DFT-PBEsol predicts that cubic cesium tin(IV) bromide has an average electron effective mass of 0.34 mₑ. MACE-MPA-0 (machine-learned potential) predicts that Sr2HfSnO6 (P4/m, no. 83) has an elastic stiffness c44 of 87.95 GPa, a ν_VRH of 0.243, an aggregate compressional wave velocity VP of 6.220 km/s, a shear sound speed (polycrystalline) of 3.622 km/s and a Debye temperature derived from elastic moduli of 498.6 K. PBE0 predicts that ScGaAlN3 (P3m1, no. 156) has a calculated energy band gap of 3.30 eV. DFT-PBE predicts that a freestanding sheet of SnGeS2TeSe has a unit-cell edge length a of 3.657 Å, a lattice parameter b of 12.98 Å, a mean distance to the closest neighbouring atom of 2.575 Å, an out-of-plane distance between the outermost atoms of 3.970 Å, a shortest Te nearest-neighbour distance of 2.821 Å and a maximum distance from Te to its first-shell neighbors of 2.961 Å. DFT (LDA) predicts that CdMgSe2 (P3m1) (remark: doubtful) has a lowest Γ-point phonon frequency excluding acoustic modes (imaginary reported as negative) of 35.63 1/cm. PBEsol+U predicts that Ba2TiPbO6 (Fm-3m, no. 225) (remark: without LO-TO splitting) has a highest phonon wavenumber at q = 0 (without LO–TO splitting) of 742 1/cm. SevenNet-l3i5 (machine-learned potential) predicts that BaMgHfTiO6 (Pmmm, no. 47) has an enthalpy of formation of -2.87 eV/atom. MACE-MPA-0 (machine-learned potential) gives CaZnO2 (C2/m, no. 12) an enthalpy of formation of -2.24 eV/atom. DFT-PBE gives TiMoN2O2 (C2/m, no. 12) (under biaxial strain of +0.5% in the (010) plane) a harmonic average of the effective mass of holes over crystal directions of 1.935 mₑ, a strain-induced change in total energy of 0.648 meV atom⁻¹ and an avg. in-plane stress (+ = tension) of 1.628 GPa. DFT (LDA) gives CoCuTe4 (P21/c, no. 14) (under biaxial strain of +1.5% in the (001) plane) a density of states within about 0.4 eV of the Fermi energy of 0.438 states/eV per atom, a strain-induced change in total energy of 5.773 meV atom⁻¹ and an avg. in-plane stress (+ = tension) of 2.828 GPa. PBE+D3(BJ) predicts that Mo3SnS8 (P-6m2) (remark: doubtful: the gap is so narrow that the bands may be crossed or inverted) has a calculated direct gap Eg,dir of 1.106 eV. DFT-PBE gives Sn2SiC (Pmm2, no. 25) (same cell size and shape as Ge2SiC) a density of states within about 0.2 eV of the Fermi energy of 0.223 states/eV per atom and an avg. Fermi velocity vF of 9.133 10⁵ m/s. rigid-ion Morse (force field) predicts that LiNbO3-type manganese metastannate has a G_VRH of 90.31 GPa, a Young's modulus (Voigt–Reuss–Hill average) of 229.4 GPa, a ν_VRH of 0.270, an aggregate compressional wave velocity VP of 6.784 km/s, a shear sound speed (polycrystalline) of 3.806 km/s and a Debye temperature derived from elastic moduli of 553.8 K. DFT-PBEsol gives Bi2IrAlO6 (P4/mmm) a density of states within about 0.2 eV of the Fermi energy of 0.269 states/eV per atom. DFT-PBEsol gives Cd3TeS2 (Cmc21, no. 36) (ε_[100] = +1.2%, uniaxial) a cell volume per atom of 27.7 Å^3/atom. DFT (LDA) predicts that 4H-copper (P63/mmc, no. 194) has a density of states within about 0.2 eV of the Fermi energy of 0.297 states/eV per atom and an avg. Fermi velocity vF of 10.06 10⁵ m/s. AM05 predicts that YScAlN3 (P3m1) has an enthalpy of formation of -1.75 eV/atom. HSE06@PBE predicts that Hf2SnSiO8 (I-4m2, no. 119) (ε_[110] = +2.4%, uniaxial) has a calculated energy band gap of 5.10 eV. PET-MAD-S 1.6 (machine-learned potential) gives Si5C4Ge (R3m) a cell volume per atom of 12.6 Å^3/atom. DFT (LDA) gives PtInPb (Imma) a cell volume per atom of 21.5 Å^3/atom. DFT-PBEsol predicts that PtCaO2 (R-3m, no. 166) (remark: doubtful) has a bulk resistivity × MFP, c direction of 6.844 10⁻¹⁶ Ω m². EAM (force field) predicts that WTa2 (P-3m1) has a lowest Γ-point phonon frequency excluding acoustic modes (imaginary reported as negative) of 98.49 1/cm. PBE+D3(BJ) predicts that Zr2Se3S (Cm) (+1% biaxial strain in the (100) plane, other dimensions held) has a mean distance to the closest neighbouring atom of 2.622 Å, a shortest Zr nearest-neighbour distance of 2.558 Å and a maximum distance from Zr to its first-shell neighbors of 2.705 Å. DFT-PBE gives PbGe (I-4m2, no. 119) (same cell size and shape as PbSi) a mean distance to the closest neighbouring atom of 2.907 Å and a ⟨dNN⟩ (Ge site, 6-fold coordination) of 2.987 Å.